{"compound": "trigonal Cs2MnNiI6", "space_group": "P-3m1, #164", "method": "DFT-PBE", "mean atomic volume [Å³ per atom]": 40.9}
{"compound": "Ba3SnO4", "system": "sheet, uniaxial Δa/a0 = +1%, with a the shortest lattice vector", "method": "LAK", "remark": "doubtful", "E_vac − E_CBM [eV]": 3.22}
{"compound": "tetragonal HfWO5", "space_group": "I4mm, #107", "system": "at p = 10 GPa", "method": "DFT (LDA)", "calculated electronic band gap [eV]": 1.67}
{"compound": "trigonal Sn5C3Ge2", "space_group": "P3m1, #156", "method": "SCAN", "mean atomic volume [Å³ per atom]": 21.0}
{"compound": "trigonal PbGe7", "space_group": "P3m1, #156", "method": "SevenNet-0 (machine-learned potential)", "E_f [eV per atom]": 0.08}
{"compound": "trigonal CrSSe", "space_group": "P3m1, #156", "system": "(0001) plane strained biaxially by +1%", "method": "rev-vdW-DF2", "cell length a [Å]": 3.425, "cell length c [Å]": 21.79, "crystallographic density Dx [g/cm³]": 4.892, "⟨dNN⟩ [Å]": 2.401, "distance from chromium to the closest atom in its first coordination shell [Å]": 2.327, "longest Cr bond length in the first coordination shell [Å]": 2.508}
{"compound": "trigonal CoMnNi", "space_group": "P3m1, #156", "system": "in the CoPtNi lattice", "method": "DFT-PBEsol", "bulk resistivity × MFP, c direction [10⁻¹⁶ Ω m²]": 11.59}
{"compound": "trigonal PbMg5SeTe5", "space_group": "P3m1, #156", "method": "DFT-PBE", "mean atomic volume [Å³ per atom]": 35.0}
{"compound": "orthorhombic W2MoSi6", "space_group": "C222, #21", "system": "+3% shear deformation between [001] and [010]", "method": "DFT-PBEsol", "⟨dNN⟩ [Å]": 2.545, "distance from silicon to the closest atom in its first coordination shell [Å]": 2.541, "longest Si bond length in the first coordination shell [Å]": 2.675}
{"compound": "trigonal Hg2AsF", "space_group": "P3m1, #156", "method": "DFT-PBEsol", "crystallographic density Dx [g/cm³]": 9.026, "⟨dNN⟩ [Å]": 2.484, "cell length a [Å]": 4.069, "cell length c [Å]": 6.354, "average distance from the F site to the atoms in its nearest-neighbour shell [Å]": 2.277}
{"compound": "1T-SnSe2", "space_group": "P-3m1", "method": "DFT (LDA)", "remark": "without LO-TO splitting", "ω_max(Γ) [1/cm]": 243}
{"compound": "RbFeTe2", "space_group": "C2/c", "system": "+1.5% biaxial strain in the (100) plane, other dimensions held", "method": "DFT-r2SCAN", "magnetic moment per atom [Bohr magnetons per atom]": 0.00}